amorphous SiO2 with 4.1 OH per nm², reaction O-H* + HfCl4 → O-HfCl3* + HCl at a full inhibitor layer of butanoic acid (bound by nPrCOOH + OH* → C4H7O2* + H2O; 3.4 per nm²), less one molecule per cell,, 1.45 nm² cell, gas at 10 Pa; transition-state theory on rev-vdW-DF2//r²SCAN+rVV10 (remark: not checked against measurements; an unconfirmed saddle; one patch of a glass that a learned potential made; the separated products may be too high; the slab has a lower form; with estimated vibrations); log10 of the net rate per site in s⁻¹, ignoring competing reactions (150 °C): 2.9; log10 of the net rate per site in s⁻¹, ignoring competing reactions (250 °C): 4.1; log10 of the net rate per site in s⁻¹, ignoring competing reactions (350 °C): 4.1
gaseous GeCl3(NiPr2)⁻, doublet, anion of: trichloro(diisopropylamino)germane; ωB97X-D3(BJ); largest Cl-Ge-N angle: 103 degrees
m-HfO2, substitutional tungsten impurity at the hafnium site, charge -1, spin 3/2, about C1 symmetry, nucleus: W with 7 O at 2.03 to 2.72 Å, part of the defect and with the most spin; HSE06 hybrid DFT (remark: transition-metal guests' couplings missed their lab check; much of the isotropic part may be the PAW potential's error; the PAW potential made test molecules' isotropic parts too large; the orbital term is left out, and may be large; the isotropic part lacks core polarization; in a test radical the isotropic part was over 25% off the all-electron value); isotropic ¹⁸³W hyperfine coupling a: -171 MHz
Cl-covered Si(111), reaction Si2H6(g) + Cl* → SiH3* + SiH3Cl(g) (exchange with a surface group; the two bonds swap partners) at a surface Si atom, 1.15 nm² cell; HSE06-D3(BJ)//r²SCAN+rVV10 (remark: not checked against measurements); reaction energy (from the separated reactants to the separated products): -0.34 eV
amorphous InGaZnO4 with a low mass density of 5.24 g cm⁻³, O atom (bonded to 1 Ga and 2 Zn at 1.82 to 1.97 Å), defect-free, quenched sample 7; LAK on r²SCAN geometries (remark: such values missed their lab check; a learned potential made the glass); quadrupole coupling C_Q of ¹⁷O: 4.40 MHz
clean Ru(0001), C atom (bonded to 3 H and C) of intact adsorbed BuOH, coverage 0.99 per nm²; r²SCAN ΔSCF on r²SCAN+rVV10 geometries (remark: its lab check passed, but had no case like this); core-level C 1s binding energy (from the Fermi level, calibrated to one measured line): 284.44 eV
clean Ge(001)-2×1, reaction SiH3CH3(g) → SiH2CH3* + H* (dissociative adsorption; SiH2CH3 goes to the Ge atom and H to the B atom) at the two atoms of one dimer (bare Ge and bare B), 2.56 nm² cell; RPBE//r²SCAN+rVV10 (remark: not checked against measurements); reaction energy (from the separated reactants to the product): -1.08 eV
process e⁻ + CHF2CF2CH2F → CHF2CF2 + CH2F⁻ (dissociative attachment, gas phase), parent molecule: 1,1,2,2,3-pentafluoropropane; PBE0-D3(BJ)//ωB97X-D3(BJ) (remark: not checked against measurements); thermochemical threshold energy at 0 K: 3.81 eV
5-atom Ir cluster on the Cu(111) surface, lowest form found, unreacted with the surface; RPBE (remark: the same calculation in r2SCAN+rVV10 missed its lab check; a larger cell may hold a lower, longer shape); binding energy per atom against isolated adatoms (positive if bound): 1.35 eV; energy to detach one atom as an isolated adatom: 1.61 eV; energy per atom relative to the bulk metal: 1.59 eV; binding energy per atom against free atoms (positive if bound): 4.94 eV; energy to split into adsorbed clusters of 3 and 2 atoms: 2.33 eV
isolated Cd⁰–Os⁰ atom pair, lowest electronic state found, relative to the separate atoms; scalar-relativistic ωB97M-V (remark: not checked against measurements); interaction energy (0.4 Å apart): 8098.0 eV; interaction energy (0.45 Å apart): 5601.1 eV; interaction energy (0.5 Å apart): 3988.6 eV; interaction energy (0.6 Å apart): 2177.2 eV; interaction energy (0.7 Å apart): 1248.4 eV; interaction energy (0.8 Å apart): 730.4 eV
a-Ga2O3 with interstitial F, charge -1, as a fluoride ion, with F bonded to Ga at 2.07 Å, Ga at 2.18 Å; r2SCAN meta-GGA (remark: a learned potential made the glass); highest harmonic wavenumber of the defect's atoms, with the host held: 335 cm-1; Bader charge of that F: -0.82 e
HF2⁻ attack on cluster-modeled low-k organosilicate (Si(OH)2F-CH3) in water with Si-C bond rupture, 3 further explicit waters, etchant at 1 mol/L, direct path with no adduct; B3LYP-D4/C-PCM (remark: this method missed its lab check); Gibbs energy rise at 25 °C (between the two points that set ωB97M-V's barrier): 165.8 kJ/mol
amorphous oxide with a metal composition of In:Ga:Zn = 5:1:3, In atom (bonded to 5 O at 2.01 to 2.53 Å), defect-free, quenched sample 4; LAK on r²SCAN geometries (remark: such values missed their lab check, which had only other elements; a learned potential made the glass); quadrupole coupling C_Q of ¹¹⁵In: 186 MHz
β-Si3N4 in P63/m, As on Si's site, net spin 1 μB at charge 0 and 0 μB at charge -1, in a metastable form at charge -1; HSE06 hybrid DFT (remark: one charge is never the lowest (negative U)); transition level above valence band (0/-1): 3.43 eV; transition level below conduction band (0/-1): 2.34 eV
the gas-phase dissociation GaH2Cl → GaHCl + H; ωB97M-V//ωB97X-D3(BJ) (remark: not checked against measurements); bond dissociation energy at 0 K: 3.31 eV
α-AlF3(01-12) with one added AlF3 unit, ligand transfer F* + SiCl4 → Cl* + SiFCl3, which hands Cl to the added Al atom (originally bonded to 5 F; already with 2 Cl in place of as many F), 1.92 nm² cell; RPBE//r²SCAN+rVV10 (remark: r2SCAN+rVV10 missed its lab check on barriers; a higher saddle may lie on the way; other bonds change too; the barrier may be largely the molecule's release from another site); reverse barrier (from the adsorbed products): 0.94 eV
Pd at a Σ = 13 (510)[001] symmetric tilt GB in body-centred cubic Mo, substituting on the most open Mo site, one solute atom per 0.76 nm²; r2SCAN meta-GGA (remark: this method missed its lab check); segregation energy from a substitutional site in bulk Mo (negative if bound): -0.97 eV